DFT results

InCuGd (P-62m, #189) by r2SCAN meta-GGA -> formation energy per atom -0.46 eV per atom